DFT results

Within HSE, LiY2AuO2Te2 in P-4m2 (+1.6% uniaxial strain along [100]) is found to have a calculated direct gap Eg,dir of 2.004 eV, an E(ε) − E(0) of 1.822 meV per atom and a uniaxial stress (+ tensile, − compressive) of 1.841 GPa.